Computed values

## tetragonal YLuPAsO8 [No. 119]
DFT (r2SCAN) results
directionally averaged hole effective mass (harmonic mean): 3.303 m_0

## tetragonal YSeF [No. 129]
TASK results
remark: doubtful
directionally averaged hole effective mass (harmonic mean): 0.538 m_0

## rhombohedral Pb4Mg3Se2Te5 [No. 160]
AM05 results
directionally averaged hole effective mass (harmonic mean): 0.931 m_0

## Al3PAsSb [C222]
DFT (r2SCAN) results
directionally averaged hole effective mass (harmonic mean): 0.275 m_0

## monoclinic Y2Se3 [No. 11]
DFT (PBEsol) results
directionally averaged hole effective mass (harmonic mean): 0.670 m_0
isotropic shear modulus μ (Hill approximation): 19.20 GPa
Young's modulus (Voigt–Reuss–Hill average): 47.77 GPa
Hill-averaged Poisson ratio: 0.244
vL (polycrystal): 3.415 km s⁻¹

## CaPb2Cl6 [C2/m]
rVV10 results
directionally averaged hole effective mass (harmonic mean): 2.622 m_0
isotropic shear modulus μ (Hill approximation): 8.97 GPa
Young's modulus (Voigt–Reuss–Hill average): 23.78 GPa
Γ-point frequency of the computational cell's topmost phonon branch: 245.2 cm⁻¹
Hill-averaged Poisson ratio: 0.326

## tetragonal CaS3 [No. 113]
hybrid DFT (HSE06) results
directionally averaged hole effective mass (harmonic mean): 1.301 m_0

## rhombohedral Sr3Mn2O8 [No. 166]
r2SCAN+rVV10 results
directionally averaged hole effective mass (harmonic mean): 2.201 m_0
largest single-site spin moment (m_max): 1.537 μ_B

## Rb2I2BrCl [P-1], 2 + 2 superlattice
DFT (r2SCAN) results
remark: doubtful
directionally averaged hole effective mass (harmonic mean): 2.369 m_0

## trigonal ScGa4AlSb6 [No. 156]
OFR2 results
directionally averaged hole effective mass (harmonic mean): 0.170 m_0

## monoclinic BaCaMg4Sb2Bi2 [No. 8]
r2SCAN+D3(BJ) results
directionally averaged hole effective mass (harmonic mean): 0.234 m_0

## Cs2MgC2O6 [R-3m]
TPSS results
remark: doubtful
directionally averaged hole effective mass (harmonic mean): 1.945 m_0

## tetragonal Cu2ZnI4 [No. 111]
DFT (r2SCAN) results
directionally averaged hole effective mass (harmonic mean): 0.690 m_0

## monoclinic LuInF4 [No. 15]
DFT (r2SCAN) results
directionally averaged hole effective mass (harmonic mean): 1.141 m_0

## tetragonal Al2BP3 [No. 119]
DFT (PBEsol) results
directionally averaged hole effective mass (harmonic mean): 0.331 m_0

## orthorhombic Al2S2Se [No. 71]
rev-vdW-DF2 results
directionally averaged hole effective mass (harmonic mean): 0.436 m_0
isotropic shear modulus μ (Hill approximation): 47.07 GPa
Young's modulus (Voigt–Reuss–Hill average): 114.2 GPa
Hill-averaged Poisson ratio: 0.213
vL (polycrystal): 6.197 km s⁻¹

## PoGa2Te4 [I4/m]
r2SCAN+D3(BJ) results
remark: doubtful
directionally averaged hole effective mass (harmonic mean): 0.435 m_0

## Ba3SrBi2O [Immm]
HSE12+SOC results
directionally averaged hole effective mass (harmonic mean): 0.152 m_0
isotropic shear modulus μ (Hill approximation): 22.99 GPa
Young's modulus (Voigt–Reuss–Hill average): 57.10 GPa
Γ-point frequency of the computational cell's topmost phonon branch: 244.6 cm⁻¹
Hill-averaged Poisson ratio: 0.241
vL (polycrystal): 3.294 km s⁻¹

## orthorhombic Cd5S2Te3 [No. 44]
MS1 results
directionally averaged hole effective mass (harmonic mean): 0.412 m_0

## CaAl2SiGeO8 [P3]
DFT (r2SCAN) results
remark: doubtful
directionally averaged hole effective mass (harmonic mean): 5.733 m_0

## rhombohedral Rb5CuSb2 [No. 166]
DFT (r2SCAN) results
directionally averaged hole effective mass (harmonic mean): 1.287 m_0

## rhombohedral Ca2HgO3 [No. 166]
DFT (PBEsol) results
directionally averaged hole effective mass (harmonic mean): 1.063 m_0
isotropic shear modulus μ (Hill approximation): 20.05 GPa
Young's modulus (Voigt–Reuss–Hill average): 56.00 GPa
stiffness matrix element C11: 129.3 GPa
stiffness matrix element C12: 50.58 GPa

## trigonal BaBiAsO6 [No. 149]
BEEF-vdW results
remark: doubtful
directionally averaged hole effective mass (harmonic mean): 5.303 m_0

## monoclinic CsRbAuP [No. 11]
optB88-vdW results
directionally averaged hole effective mass (harmonic mean): 1.061 m_0

## monoclinic Y2SeS2 [No. 15]
DFT (r2SCAN) results
remark: doubtful
directionally averaged hole effective mass (harmonic mean): 0.831 m_0

## trigonal Ca2MgTe3 [No. 164]
DFT (r2SCAN) results
directionally averaged hole effective mass (harmonic mean): 0.377 m_0

## orthorhombic Al4AsSb3 [No. 25]
DFT (PBEsol) results
remark: doubtful
directionally averaged hole effective mass (harmonic mean): 0.188 m_0

## RbRhSe2 [R-3m]
mBJ results
directionally averaged hole effective mass (harmonic mean): 1.308 m_0

## monoclinic Sb3GaSe2S2Te2 [No. 8]
rVV10 results
remark: doubtful
directionally averaged hole effective mass (harmonic mean): 0.353 m_0

## tetragonal Cs2CdZrO4 [No. 82]
DFT (r2SCAN) results
remark: doubtful
directionally averaged hole effective mass (harmonic mean): 2.917 m_0

## cubic Fr2NaTlF6 [No. 225]
LDA+SOC results
directionally averaged hole effective mass (harmonic mean): 1.150 m_0
isotropic shear modulus μ (Hill approximation): 22.24 GPa
Young's modulus (Voigt–Reuss–Hill average): 57.56 GPa
stiffness matrix element C11: 77.16 GPa
stiffness matrix element C12: 31.22 GPa

## rhombohedral CaAl2TiO6 [No. 148]
DFT (r2SCAN) results
remark: doubtful
directionally averaged hole effective mass (harmonic mean): 1.051 m_0